At the LAK on r2SCAN geometries level, an O atom (bonded to 3 In and 1 Zn; 3.48 Å from the defect) at an O vacancy (charge 0; the missing O was bonded to 3 In; nearest metals In at 1.6 Å, In at 2.0 Å, In at 2.4 Å, Zn at 3.1 Å and In at 3.5 Å) in a-In-Zn-O (cation ratio In:Zn = 2:1) (remark: such values missed their lab check; a learned potential made the glass) shows a ¹⁷O quadrupolar coupling constant C_Q of 2.70 MHz. According to TASK, a C vacancy near the SiO₂/4H-SiC(112̄0) interface (4-fold Si-coordinated site in 4H-SiC, 5.3 Å away from interface 1) (remark: one site in one model; shallow levels aren't counted) has an equilibrium charge state for E_F = E_VBM of 4H-SiC of 2 e and a lowest-formation-energy charge state at the 4H-SiC conduction band minimum of -2 e. At the DD-r2SCAN level, vanadium replacing Si adjacent to the Si vacancy in 4H-silicon carbide (lowest-energy configuration for each charge state) (remark: the spin is unsure; not checked against measurements) shows a charge-state transition level (3-/2-) referenced to the VBM of 2.78 eV, a rate of change with pressure of E_T − E_V for the (-2/-3) level of 16 meV/GPa and a pressure dependence of the (-2/-3) level depth below E_C, d(E_C − E_T)/dP of -13 meV/GPa. At the r2SCAN on r2SCAN+rVV10 geometries level, a C atom (in CH3AlCl2; bonded to 3 H and Al, and to Ti of the surface) of reacted AlMeCl2 (inserted into a surface bond) on bare C54-TiSi2(001) (coverage 0.64 per nm²) (remark: the thin slab distorts; the surface is metastable, as it has a lower form; other products may be lower) shows a ground-state Bader charge of C of -0.78 e, a final-state partial charge on C from Bader analysis, including the charge of the core hole of -1.37 e and a change in adsorbate Bader electron population from the ground state to the core-hole state (overestimates electron transfer) of 0.52. According to r2SCAN+rVV10, the etch step (*C)2(*CH)CH + H2O(g) → (*C)(*CH)CH(OH) + *CH (H2O breaking the C-C back bond) on (2×1)-reconstructed diamond(100), dimer atoms each terminated by one H (computational cell spanning 1.01 nm² in the surface plane) (remark: charges from the smooth valence density) has a total QTAIM charge of the gas-derived atoms at the transition state of -0.49 e and a total QTAIM charge of the gas-derived atoms with the reaction products adsorbed of -0.56 e. According to r2SCAN+rVV10, the etch step *Ga + *NH2 + HF(g) + H2O(g) → *Ga-F + H2O(g) + NH3(g) (HF turning NH2 into NH3, with H2O as the proton's relay) on GaN(101̄0) with coadsorbed NH₂ (one on each surface Ga) and H (one on each surface N) (computational cell spanning 0.99 nm² in the surface plane) (remark: not checked against measurements; a better way to the gas may need less) has an effective barrier (largest energy rise from an earlier to a later state along the pathway, including desorption) of 0.99 eV. According to LAK with a full core hole on r2SCAN geometries, an O atom (neighbours Ga at 1.83 Å (which has 4 O), Ga at 1.96 Å (6 O), In at 2.16 Å (6 O)) in a-In-Ga-O (cation ratio In:Ga = 2:1) (defect-free quenched configuration #2, spectral broadening 1 eV, measured ZnO peak used as the energy calibration standard) (remark: such values missed their lab check; a learned potential made the glass) has an O K-edge XANES onset energy at σ = 0.25 Mb of 532.46 eV, an O K-edge XAS intensity-weighted average energy (IWAE, 528–548 eV) of 538.51 eV, an O K-edge XAS peak position (1st of 3 peaks) of 535.0 eV, a photon energy of O K-edge absorption peak 2 of 3 of 539.3 eV and a photon energy at the 3rd of 3 O K-edge absorption maxima of 541.3 eV. At the r2SCAN on HSE06 geometries level, F on O's site next to Zr on Hf's site in HfO2 (Pca21) (charge 0, spin 1/2, on the O site with 3 Hf at a mean 2.10 Å, about C1 symmetry, nucleus: Zr with 6 O at 2.10 to 2.38 Å and 1 F at 2.21 Å, part of the defect and with the most spin) (remark: not checked against measurements; the electron may be partly the host's own) shows an e²qQ/h (⁹¹Zr) of 23.8 MHz. According to DFT (r2SCAN), interfacial Sc at coincident Cu(111)/Ru(0001) (replacing the most compressed Cu, coverage one solute atom per 0.72 nm², 13:12 matching of surface cells, rotation 16.1°, Ru strain -2.7% and -2.7%) (remark: not checked against measurements; an idealized interface, with no sites tried inside the Ru) has a dopant or impurity segregation energy, bulk Cu substitutional site as zero (negative if trapped) of 0.03 eV. At the rev-vdW-DF2//r2SCAN+rVV10 level, acetic acid adsorbed on bare Si(111), with adatoms and rest atoms (2×2) (molecular adsorption, coverage 0.65 nm⁻²) (remark: the same calculation in r2SCAN+rVV10 missed its lab check; at best metastable, as a reacted form is lower in r2SCAN+rVV10; a bond of the surface opens) shows an adsorption energy (negative if bound) of -0.99 eV. According to HISS, C on Si's site next to Hf on Si's site in β-Si3N4 (P63/m) (net spin 0 μB at charge 0 and 1 μB at charge -1) (remark: such barriers missed their lab check, and real ones can be far lower) has a classical electron capture barrier at charge 0 from the configuration coordinate diagram of 1.75 eV, an E_b (Marcus), electron capture, q = 0 of 0.76 eV, a height of the crossing point above the initial-state minimum in the configuration coordinate diagram, hole capture at q = -1 of 1.55 eV and a Marcus barrier for hole capture in charge state -1 of 2.26 eV. At the TASK on r2SCAN+rVV10 geometries level, a shorted metal-ferroelectric-metal structure of Pca2_1 Hf₀.₅Zr₀.₅O₂(001) with Ta-terminated TaN(111) as top and bottom electrodes (8 cation planes thick, ordered alloy, rock-salt TaN strained to fit the film, abrupt single-domain model, polarization counted from cubic fluorite, with 1 O added for each outermost cation at its top interface, at the bottom electrode) (remark: the same calculation in r2SCAN+rVV10 missed its lab check; an electrode reconstructed; includes any change in the interface's bonding) shows a change in the interfacial barrier E_C − E_F on ferroelectric switching (P away from minus toward the electrode) of -0.84 eV. At the HSE06 + transition-state theory with r2SCAN prefactors level, interstitial H in amorphous In-Ga-Mg oxide (In:Ga:Mg = 1:1:1) (remark: a learned potential made the glass; the activation energy is too high, to judge by measurements on In-Ga-Zn oxides) shows a sample-to-sample spread (σ) of the diffusion activation energy E_a, q = +1, over 100–400 °C of 0.34 eV. According to optB86b-vdW on r2SCAN geometries, vacancy-assisted K migration in tungsten carbide (WC) (P6̄m2) (replacing tungsten, with a tungsten-site vacancy as its partner) (remark: the same calculation in r2SCAN missed its lab check; may not be converged with the cell's size) has an extrinsic diffusion activation energy (fixed vacancy concentration) of 1.97 eV. At the r2SCAN+rVV10 level, Mg impurity replacing Hf at the 180° DW on (010) in the polar o-phase (Pca2_1) of HfO₂ (tetragonal mode preserved across the wall, polar layers in registry, charge state -2, defect at (0, 0, 0) in the nonpolar parent cell, one defect per 53 Å² of wall) shows a distance from Mg to its nearest bonded neighbour at the lowest-energy domain-wall site of 2.04 Å, a net Bader charge of Mg at its preferred position at the wall of 1.78 e, a minimum Mg bond length in the lower-energy domain of 2.04 Å and a Bader charge on Mg in the energetically favoured domain of 1.78 e. According to DFT (r2SCAN), a Si dangling bond (backed by three Si) near the interface of Al2O3 on Si(001) (0.5 Å into the Si from interface 2, the lower (001) face of Si against Al2O3, total charge 0, reaction: Si-H + H2O → Si-OH + H2) (remark: one path at one site in one model; the reactants have a lower arrangement; only H's modes are counted; not checked against measurements) has a forward-barrier shift from zero-point motion with hydrogen of -0.155 eV, a ZPE correction to the forward barrier (D) of -0.110 eV, a ZPE(transition state) − ZPE(final state) for hydrogen of -0.007 eV, a ΔE_ZPE,rev (D) of -0.005 eV, a zero-point energy of the products minus that of the reactants, with hydrogen of -0.148 eV and a ZPE correction to the reaction energy (D) of -0.105 eV.